Calculations on RuTi<sub>3</sub> (P4/mmm) with PBEsol yield a computed band gap of 0.00 eV.